Calculations on a substitutional Cu impurity at the Mn site in B$_2$Fe$_2$MnNi (Fmm2) (1 in 6) with DFT (PBEsol) yield an energy of substitution of 0.96 eV. With DFT (PBEsol), we obtain for a substitutional As impurity at the Se site (site 1 of 2) in Ge$_4$SSe$_2$Te (R3m) (1 in 8) (remark: doubtful: it includes the strain energy of another functional's geometry) an energy of substitution of 0.69 eV. With r2SCAN+rVV10, we obtain for a substitutional Bi impurity at the Sn site in NaPSn (P6$_3$mc) (1 in 8) an energy of substitution of 1.09 eV. With DFT (PBEsol), we obtain for a substitutional Cl impurity at the O site (site 2 of 2) in O$_3$SrTi (P4/mbm) (1 in 18) an energy of substitution of 3.53 eV. Calculations on Bi substituting for Si in TaSiC2 (P63mc) (1 in 8) with r2SCAN+rVV10 (remark: doubtful: it includes the strain energy of another functional's geometry) yield an energy of substitution of 3.77 eV. With DFT-LDA, we obtain for a substitutional Co impurity at the Ca site (4-fold site) in orthorhombic Ca$_2$Si (1 in 16) (remark: doubtful: it includes the strain energy of another functional's geometry) an energy of substitution of 2.23 eV. With r2SCAN meta-GGA, we obtain for a substitutional O impurity at the N site (site 5 of 8) in GeN$_8$Si$_5$ (Pm) (1 in 16) an energy of substitution of 1.33 eV. Calculations on a substitutional Sn impurity at the Ga site (next to 1 As and 3 Sb) in Al$_3$As$_4$Ga$_2$Sb (Cm) (1 in 6) with r2SCAN+rVV10 (remark: doubtful: it includes the strain energy of another functional's geometry) yield an energy of substitution of 1.63 eV. Calculations on a substitutional Ga impurity at the Pb site in La$_4$Pb$_3$ (I-43d) (1 in 12) with DFT (PBEsol) yield an energy of substitution of 0.73 eV. With DFT (PBEsol), we obtain for a substitutional B impurity at the C site in Y$_2$CH$_2$ (P-3m1) (1 in 6) an energy of substitution of 1.57 eV. With DFT (PBEsol), we obtain for a substitutional Ag impurity at the Cu site in orthorhombic CuSe$_2$ (1 in 8) an energy of substitution of 0.30 eV. With r2SCAN meta-GGA, we obtain for a substitutional Al impurity at the Ge site (site 3 of 3) in Ge$_3$N$_8$Si$_3$ (Pm) (1 in 6) (remark: doubtful: it includes the strain energy of another functional's geometry) an energy of substitution of -1.30 eV. With DFT (PBE), we obtain for a substitutional Zn impurity at the Ag site in AgAl$_6$ (C2/m) (1 in 4) (remark: doubtful: it includes the strain energy of another functional's geometry) an energy of substitution of 0.03 eV. Calculations on a substitutional Al impurity at the Hg site in HgSSeZn (Pmm2) (1 in 8) with DFT (PBEsol) yield an energy of substitution of -0.99 eV. With RPBE, we obtain for a substitutional Sb impurity at the Si site (site 3 of 4) in GeSi$_4$ (R-3m) (1 in 32) (remark: doubtful: it includes the strain energy of another functional's geometry) an energy of substitution of 1.04 eV. With rev-vdW-DF2, we obtain for a substitutional Ta impurity at the Zr site in MoS$_4$Zr (R3m) (1 in 4) (remark: doubtful: it includes the strain energy of another functional's geometry) an energy of substitution of 0.67 eV.